Calculated properties

Formula, Space group, Case, Functional, Remark, Surface formation energy [J/m^2]
tetragonal ReCuO4(123) surface, I-4, -, r²SCAN+U, -, 0.17
tetragonal OsYSi3(213) surface, I4mm, -, DFT-PBEsol, -, 1.69
orthorhombic MgSb2(013) surface, Immm, -, r²SCAN+rVV10, -, 0.52
rhombohedral OsFePb2O6(11-20) surface, R3, -, DFT-r2SCAN, -, 0.82
cubic NF3(201) surface, P213, -, r²SCAN+rVV10, -, 0.08
Ba2SrNi3O9, R-3c, "(01-12) surface, no spin", r²SCAN+U+rVV10, -, 1.06
monoclinic Ta4MgO11(010) surface, C2, -, DFT-r2SCAN, -, 1.26
RbCuHfS3, Cmcm, (011) surface, DFT-r2SCAN, -, 0.48
chalcopyrite GaCuS2(102) surface, -, -, DFT-r2SCAN, -, 0.61
hexagonal Pd5Ca(21-31) surface, P6/mmm, -, DFT-r2SCAN, -, 1.45
trigonal Ca11Li2Si4S14(0001) surface, P-3m1, -, r²SCAN+rVV10, -, 0.27
CaTe2, Pnnm, (010) surface, DFT-r2SCAN, -, 0.34
monoclinic Ge3P5(010) surface, Cm, -, DFT-r2SCAN, -, 0.99
trigonal Ti5HfAl2N9H2(0001) surface, P3m1, -, DFT-r2SCAN, -, 0.04
orthorhombic NbTi(111) surface, Cmmm, -, DFT-r2SCAN, -, 2.04
rhombohedral Sc4Ca3O8(01-12) surface, R-3m, -, DFT-r2SCAN, -, 0.91
tetragonal Hg2GeSe4(103) surface, I-4, -, r²SCAN+rVV10, -, 0.48
tetragonal InZnN2(112) surface, I-42d, -, r²SCAN+rVV10, -, 1.35
Ag2MgGeS4, I-4, (101) surface, DFT-r2SCAN, may be polar, 0.50
tetragonal In9Cu2N8(001) surface, I-4m2, -, DFT-r2SCAN, -, 1.05
cubic IrBaP(110) surface, P213, -, r²SCAN+rVV10, -, 1.13
orthorhombic Nb2TiC3(130) surface, Immm, -, DFT-r2SCAN, -, 1.66
monoclinic Ta6AuLi5Cs12O24(100) surface, Cm, -, DFT-r2SCAN, may be polar, 0.26
Sc2O3, R-3c, (10-14) surface, DFT-r2SCAN, -, 1.66